DFT results

formula; system; functional; remark; result
bare Pt(111); "reaction Ru(acac)2(CO)2 → C12H13O6Ru* + H* (by C-H scission; Ru(acac)2(CO)2 = bis(acetylacetonato)dicarbonylruthenium), 1.67 nm² cell, gas at 10 Pa"; transition-state theory on rev-vdW-DF2//r2SCAN+rVV10; "this method missed its lab check on sticking probabilities; assumes that the H is carried off; its electronic state is in doubt; the adsorbed molecule has a nearly broken bond"; "log10 of the net rate per site in s⁻¹ at 150 °C, ignoring competing reactions 3.8; log10 of the net rate per site in s⁻¹ at 250 °C, ignoring competing reactions 4.1; log10 of the net rate per site in s⁻¹ at 350 °C, ignoring competing reactions 4.0; log10 of the net rate per site in s⁻¹ at 450 °C, ignoring competing reactions 4.0"
non-crystalline HfO₂ with 6.7 surface OH groups per square nanometer; "reaction [C4H4N]* + Hf(NMe2)4 → NMe2* + [C4H4N]Hf(NMe2)3 (Hf(NMe2)4 = tetrakis(dimethylamido)hafnium) at a full inhibitor layer of pyrrole (bound by pyrrole + OH* → C4H4N* + H2O; 3.3 per nm²), less one molecule per cell,, surface cell area 1.19 nm², p = 10 Pa"; transition-state theory on ωB97M-V//r2SCAN+rVV10; "not checked against measurements; from a constrained structure, not a true saddle; one patch of a glass that a learned potential made; the products lie above the transition state; with estimated vibrations"; "log10 of the net rate per site in s⁻¹ at 150 °C, ignoring competing reactions 0.8; log10 of the net rate per site in s⁻¹ at 250 °C, ignoring competing reactions -0.3; log10 of the net rate per site in s⁻¹ at 350 °C, ignoring competing reactions -1.2"
amorphous MoO₃ with 4.1 OH/nm² (model of the native oxide on Mo); "reaction Hf(MeCp)2Me2 → C14H19Hf* + H* (by C-H scission; Hf(MeCp)2Me2 = dimethylbis(methylcyclopentadienyl)hafnium), surface cell area 1.46 nm², p = 10 Pa"; transition-state theory on optB88-vdW//r2SCAN+rVV10; "r2SCAN+rVV10 missed its lab check on sticking probabilities; a higher saddle may lie on the way; an unconfirmed saddle; an upper limit; one patch of a glass that a learned potential made; other bonds change too; with estimated vibrations"; "log10 of the net rate per site in s⁻¹ at 150 °C, ignoring competing reactions -9.2; log10 of the net rate per site in s⁻¹ at 250 °C, ignoring competing reactions -7.8; log10 of the net rate per site in s⁻¹ at 350 °C, ignoring competing reactions -7.1; log10 of the net rate per site in s⁻¹ at 450 °C, ignoring competing reactions -8.0"
clean Mo(110); "reaction C3H10NSi* → CH3* + C2H7NSi* at a full inhibitor layer of hexamethyldisilazane (bound by SiMe3(NHSiMe3) → SiC3H10N* + SiC3H9*; 1.3 per nm²), A = 1.54 nm² per cell"; transition-state theory on rev-vdW-DF2//r2SCAN+rVV10; "r2SCAN+rVV10 missed its lab check on layers' densities and losses; faster ways of decomposing weren't searched; the product can fall back, so it assumes a further step that takes 1 s; the products may lie far above their lowest places; with estimated vibrations"; "log10 of the net rate per site in s⁻¹ at 150 °C, ignoring competing reactions 3.0; log10 of the net rate per site in s⁻¹ at 250 °C, ignoring competing reactions 4.4; log10 of the net rate per site in s⁻¹ at 350 °C, ignoring competing reactions 3.7; log10 of the net rate per site in s⁻¹ at 450 °C, ignoring competing reactions 3.1"
β-Si3N4(0001) with 6.0 OH and 6.0 NH per nm², carrying the product of Mo(cht)(CO)3 → Mo(cht)(CO)2* + CO; reaction Mo(cht)(CO)2* + H2 → Mo(cht)(CO)2(H2) (which leaves the surface), surface cell area 1.50 nm², p = 10 Pa; transition-state theory on ωB97M-V//r2SCAN+rVV10; "not checked against measurements; the precursor's own reaction is doubtful; the slab has a lower form"; "log10 of the net rate per site in s⁻¹ at 150 °C, ignoring competing reactions -3.8; log10 of the net rate per site in s⁻¹ at 250 °C, ignoring competing reactions -2.3; log10 of the net rate per site in s⁻¹ at 350 °C, ignoring competing reactions -1.3; log10 of the net rate per site in s⁻¹ at 450 °C, ignoring competing reactions -0.6"
methylated a-SiO₂ representing SiOCH, with surface densities of 2.8 nm⁻² for Si-CH₃ and 1.4 nm⁻² for OH; reaction O-H* + Cu(hfac)2 → O-Cu(hfac)* + Hhfac (Cu(hfac)2 = bis(hexafluoroacetylacetonato)copper), surface cell area 2.90 nm², p = 10 Pa; transition-state theory on optB88-vdW//r2SCAN+rVV10; "r2SCAN+rVV10 missed its lab check on sticking probabilities; one patch of a glass that a learned potential made; the slab may have a lower form"; "log10 of the net rate per site in s⁻¹ at 150 °C, ignoring competing reactions -2.3; log10 of the net rate per site in s⁻¹ at 250 °C, ignoring competing reactions -0.8; log10 of the net rate per site in s⁻¹ at 350 °C, ignoring competing reactions -1.1; log10 of the net rate per site in s⁻¹ at 450 °C, ignoring competing reactions -1.2"
clean W(110); "reaction Si(OH)(OtBu)3 → Si(OH)(OtBu)2* + OtBu* (Si(OH)(OtBu)3 = tris(tert-butoxy)(hydroxy)silane) at a full inhibitor layer of butanethiol (bound by BuSH → C4H9S* + ½ H2; 6.1 per nm²), surface cell area 1.48 nm², p = 10 Pa"; transition-state theory on optB88-vdW//r2SCAN+rVV10; "not checked against measurements; a surface atom is drawn up, over an unknown barrier; from a constrained structure, not a true saddle; the final products' energy is unknown; with estimated vibrations"; "log10 of the net rate per site in s⁻¹ at 150 °C, ignoring competing reactions -148.3; log10 of the net rate per site in s⁻¹ at 250 °C, ignoring competing reactions -120.8; log10 of the net rate per site in s⁻¹ at 350 °C, ignoring competing reactions -102.1"
clean Cu(111); "reaction [C3H7O]* + HfCl4 → Cl* + [C3H7O]HfCl3 at a full inhibitor layer of isopropanol (bound by iPrOH → C3H7O* + ½ H2; 3.4 per nm²), surface cell area 1.48 nm², p = 10 Pa"; transition-state theory on optB88-vdW//r2SCAN+rVV10; "not checked against measurements; an upper limit; with estimated vibrations"; "log10 of the net rate per site in s⁻¹ at 150 °C, ignoring competing reactions 4.2; log10 of the net rate per site in s⁻¹ at 250 °C, ignoring competing reactions 4.1; log10 of the net rate per site in s⁻¹ at 350 °C, ignoring competing reactions 4.1"
clean (100) surface of Si₀.₅Ge₀.₅ with p(2×2) ordering of buckled dimers; reaction Si3H8 → SiH2(SiH3)* + SiH3*, surface cell area 1.22 nm², p = 10 Pa; transition-state theory on rev-vdW-DF2//r2SCAN+rVV10; "this method missed its lab check on sticking probabilities; a higher saddle may lie on the way; a lower path may exist; an unconfirmed saddle; one random arrangement of the alloy; with estimated vibrations"; "log10 of the net rate per site in s⁻¹ at 150 °C, ignoring competing reactions 2.9; log10 of the net rate per site in s⁻¹ at 250 °C, ignoring competing reactions 2.1; log10 of the net rate per site in s⁻¹ at 350 °C, ignoring competing reactions 1.5; log10 of the net rate per site in s⁻¹ at 450 °C, ignoring competing reactions 0.3"
clean TiN (100) facet; "reaction 2 PC6H6O3* → PC6H6O2* + PC6H5O3* + HO* at a full inhibitor layer of phenylphosphonic acid (bound by PhPO3H2 → PC6H6O3* + ½ H2; 4.5 per nm²), A = 1.78 nm² per cell"; transition-state theory on optB88-vdW//r2SCAN+rVV10; "r2SCAN+rVV10 missed its lab check on layers' densities and losses; a higher saddle may lie on the way; faster ways of decomposing weren't searched; other bonds change too; the product can fall back, so it assumes a further step that takes 1 s; the products may lie far above their lowest places; with estimated vibrations"; "log10 of the net rate per site in s⁻¹ at 150 °C, ignoring competing reactions -13.3; log10 of the net rate per site in s⁻¹ at 250 °C, ignoring competing reactions -10.6; log10 of the net rate per site in s⁻¹ at 350 °C, ignoring competing reactions -8.8; log10 of the net rate per site in s⁻¹ at 450 °C, ignoring competing reactions -7.5"
clean Ru(0001); "reaction C8H17S* + H2 → OctSH + H* at a full inhibitor layer of 1-octanethiol (bound by OctSH → C8H17S* + ½ H2; 5.7 per nm²), surface cell area 1.57 nm², p = 10 Pa"; transition-state theory on r2SCAN+rVV10; "this method missed its lab check on layers' densities and losses; a lower path may exist; the loss may only thin the layer"; "log10 of the net rate per site in s⁻¹ at 150 °C, ignoring competing reactions -23.8; log10 of the net rate per site in s⁻¹ at 250 °C, ignoring competing reactions -17.0; log10 of the net rate per site in s⁻¹ at 350 °C, ignoring competing reactions -12.8; log10 of the net rate per site in s⁻¹ at 450 °C, ignoring competing reactions -9.7"
OH-terminated hexagonal La₂O₃(0001) at a coverage of 10.0 OH nm⁻²; "reaction O-H* + MoCl5 → O-MoCl4* + HCl at a full inhibitor layer of aniline (bound by aniline + OH* → C6H6N* + H2O; 3.3 per nm²), less one molecule per cell,, surface cell area 1.20 nm², p = 10 Pa"; transition-state theory on HSE06-D3(BJ)//r2SCAN+rVV10; "not checked against measurements; from a constrained structure, not a true saddle; other bonds change too; the adsorbed precursor is ionized, so this holds only at about one per cell; the slab has a lower form; the surface has many forms, and lower ones may exist; the true top may be higher; with estimated vibrations"; "log10 of the net rate per site in s⁻¹ at 250 °C, ignoring competing reactions 4.1; log10 of the net rate per site in s⁻¹ at 400 °C, ignoring competing reactions 4.1; log10 of the net rate per site in s⁻¹ at 550 °C, ignoring competing reactions 4.0"
non-crystalline TiO₂ with 4.1 surface OH groups per square nanometer; reaction Mo(C6H6)2 → Mo(C6H6)* + C6H6, surface cell area 1.46 nm², p = 10 Pa; transition-state theory on optB88-vdW//r2SCAN+rVV10; "r2SCAN+rVV10 missed its lab check on sticking probabilities; a lower path may exist; a spin crossing wasn't calculated; a structure isn't fully relaxed; an electron probably moves on adsorption; its electronic state is in doubt; one patch of a glass that a learned potential made; the adsorbed molecule is an ion; the saddle covers only part of the step; the saddle may be that of another motion"; "log10 of the net rate per site in s⁻¹ at 150 °C, ignoring competing reactions -1.1; log10 of the net rate per site in s⁻¹ at 250 °C, ignoring competing reactions 1.6; log10 of the net rate per site in s⁻¹ at 350 °C, ignoring competing reactions 2.4; log10 of the net rate per site in s⁻¹ at 450 °C, ignoring competing reactions 2.2"
clean Co(0001); "reaction Ru(EtCp)(dmpd) → C14H19Ru* + H* (by C-H scission; Ru(EtCp)(dmpd) = (2,4-dimethylpentadienyl)(ethylcyclopentadienyl)ruthenium), surface cell area 0.84 nm², p = 10 Pa"; transition-state theory on r2SCAN+rVV10; "this method missed its lab check on sticking probabilities; a lower, reacted state exists; assumes that the H is carried off; crowded by its periodic images; the saddle may be that of another motion"; "log10 of the net rate per site in s⁻¹ at 150 °C, ignoring competing reactions 4.2; log10 of the net rate per site in s⁻¹ at 250 °C, ignoring competing reactions 4.1; log10 of the net rate per site in s⁻¹ at 350 °C, ignoring competing reactions 4.0; log10 of the net rate per site in s⁻¹ at 450 °C, ignoring competing reactions 3.8"
clean TiSi₂(001) with the C54 structure; "reaction Hf(NMe2)4 → Hf(NMe2)3* + NMe2* (Hf(NMe2)4 = tetrakis(dimethylamido)hafnium) at a full inhibitor layer of ethanol (bound by EtOH → C2H5O* + H*; 5.1 per nm²), less one molecule per cell,, surface cell area 1.57 nm², p = 10 Pa"; transition-state theory on rev-vdW-DF2//r2SCAN+rVV10; "not checked against measurements; a lower path may exist; from a constrained structure, not a true saddle; the product can fall back, so it assumes a further step that takes 1 s; the slab has a lower form; with estimated vibrations"; "log10 of the net rate per site in s⁻¹ at 150 °C, ignoring competing reactions -26.8; log10 of the net rate per site in s⁻¹ at 250 °C, ignoring competing reactions -25.3; log10 of the net rate per site in s⁻¹ at 350 °C, ignoring competing reactions -24.2"
native cobalt oxide, modelled as wurtzite CoO(0001) with 5.7 bridging OH/nm²; "reaction O-H* + Ru(tmm)(CO)3 → O-Ru(CO)3(tmm·H)* (Ru(tmm)(CO)3 = tricarbonyl(trimethylenemethane)ruthenium) at a full inhibitor layer of (dimethylamino)trimethylsilane (bound by SiMe3(NMe2) + H* → SiC3H9* + C2H7N; 2.8 per nm²), surface cell area 1.40 nm², p = 10 Pa"; transition-state theory on optB88-vdW//r2SCAN+rVV10; "not checked against measurements; from a constrained structure, not a true saddle; the final products' energy is unknown; this method nearly closes the oxide's gap; with estimated vibrations"; "log10 of the net rate per site in s⁻¹ at 150 °C, ignoring competing reactions -52.6; log10 of the net rate per site in s⁻¹ at 250 °C, ignoring competing reactions -42.7; log10 of the net rate per site in s⁻¹ at 350 °C, ignoring competing reactions -35.9"